monoclinic HfO2 (P21/c), F on O's site next to interstitial H, charge 0, at a 3-fold site of O, C1 symmetry, atom: the defect's F, with 1 H, 3 Hf and 5 O as neighbours by DFT (r2SCAN) -> single-atom (Einstein) wavenumber (stiffest axis, with all other atoms held) 454 cm-1, single-atom (Einstein) wavenumber (middle axis, with all other atoms held) 348 cm-1, single-atom (Einstein) wavenumber (softest axis, with all other atoms held) 284 cm-1
α-quartz silicon(IV) oxide, Zr_Si-H_i associate, charge -1, C1 symmetry, atom: the defect's H, with 1 Si, 1 Zr and 1 O as neighbours by DFT (r2SCAN) -> single-atom (Einstein) wavenumber (stiffest axis, with all other atoms held) 1604 cm-1, single-atom (Einstein) wavenumber (middle axis, with all other atoms held) 1354 cm-1, single-atom (Einstein) wavenumber (softest axis, with all other atoms held) 993 cm-1
elemental silicon, Bi_Si-Si_i associate, charge 0, Cs symmetry, atom: the defect's Si, with 4 Si and 1 Bi as neighbours by PBEsol at r2SCAN's lattice (remark: further local modes may be missing) -> single-atom (Einstein) wavenumber (stiffest axis, with all other atoms held, 64-site cell, one k-point) 353 cm-1
monoclinic zirconium(IV) oxide (P2_1/c, #14), H_i-O_i associate, charge +1, at a 3-fold site of O, C1 symmetry, atom: the defect's H, with 1 O and 1 Zr as neighbours by DFT (r2SCAN) -> single-atom (Einstein) wavenumber (stiffest axis, with all other atoms held) 3457 cm-1, single-atom (Einstein) wavenumber (middle axis, with all other atoms held) 853 cm-1, single-atom (Einstein) wavenumber (softest axis, with all other atoms held) 764 cm-1
beta-trisilicon tetranitride, C_Si, charge +1, Cs symmetry, atom: the defect's C, with 3 N as neighbours by DFT (r2SCAN) -> single-atom (Einstein) wavenumber (stiffest axis, with all other atoms held) 1084 cm-1, single-atom (Einstein) wavenumber (middle axis, with all other atoms held) 1024 cm-1, single-atom (Einstein) wavenumber (softest axis, with all other atoms held) 599 cm-1
beta-carborundum, P_Si, 3C polytype, charge +1, Td symmetry, atom: the defect's P, with 4 C as neighbours by PBEsol at r2SCAN's lattice -> single-atom (Einstein) wavenumber (stiffest axis, with all other atoms held) 510 cm-1
germanium, C_Ge-H_i associate, at the measured lattice, charge -1, C3v symmetry, atom: the defect's H, with 1 C as neighbours by DFT (r2SCAN) -> single-atom (Einstein) wavenumber (stiffest axis, with all other atoms held) 2808 cm-1, single-atom (Einstein) wavenumber (middle axis, with all other atoms held) 1043 cm-1, single-atom (Einstein) wavenumber (softest axis, with all other atoms held) 1042 cm-1
beta-gallium sesquioxide, C_O-Ge_Ga associate, charge -1, at a 4-fold site of O and a 4-fold site of Ga, Cs symmetry, atom: the defect's C, with 1 Ge and 3 Ga as neighbours by DFT (r2SCAN) -> single-atom (Einstein) wavenumber (stiffest axis, with all other atoms held) 913 cm-1, single-atom (Einstein) wavenumber (middle axis, with all other atoms held) 695 cm-1, single-atom (Einstein) wavenumber (softest axis, with all other atoms held) 639 cm-1
indium gallium zinc oxide (P2/m, #10), Mg_Zn, Ga and Zn ordered in rows, charge 0, Cs symmetry, atom: the defect's Mg, with 5 O as neighbours by RPBE at r2SCAN's lattice -> single-atom (Einstein) wavenumber (stiffest axis, with all other atoms held) 417 cm-1
zinc-blende SiGe (F-43m, #216), F_i-H_i associate, an ordered alloy, charge 0, C3v symmetry, atom: the defect's H, with 1 Ge and 1 Si as neighbours by DFT (r2SCAN) -> single-atom (Einstein) wavenumber (stiffest axis, with all other atoms held) 1979 cm-1, single-atom (Einstein) wavenumber (middle axis, with all other atoms held) 459 cm-1, single-atom (Einstein) wavenumber (softest axis, with all other atoms held) 449 cm-1
c-diindium trioxide, C_O-H_i associate, charge -1, C1 symmetry, atom: the defect's H, with 1 C as neighbours by DFT (r2SCAN) -> single-atom (Einstein) wavenumber (stiffest axis, with all other atoms held) 2933 cm-1, single-atom (Einstein) wavenumber (middle axis, with all other atoms held) 911 cm-1, single-atom (Einstein) wavenumber (softest axis, with all other atoms held) 635 cm-1
sinoite (disilicon dinitride oxide), C_N-C_N associate, charge 0, C1 symmetry, atom: the other of the defect's two C, with 3 Si as neighbours by DFT (r2SCAN) -> single-atom (Einstein) wavenumber (stiffest axis, with all other atoms held) 902 cm-1, single-atom (Einstein) wavenumber (middle axis, with all other atoms held) 893 cm-1, single-atom (Einstein) wavenumber (softest axis, with all other atoms held) 433 cm-1